Computed values

crystal	space group	system	method	remark	result
ordered Ge$_{0.75}$Si$_{0.25}$	P3m1, #156	under +3.6% shear between [1$\bar{1}$00] and [0001]	PBEsol	without LO-TO splitting	highest-frequency Γ mode without LO–TO splitting 395 cm^-1
Al$_{4}$NSb$_{3}$	Cmmm, #65	-	r2SCAN	doubtful	density of states within about 0.2 eV of the Fermi energy 0.356 states/eV per atom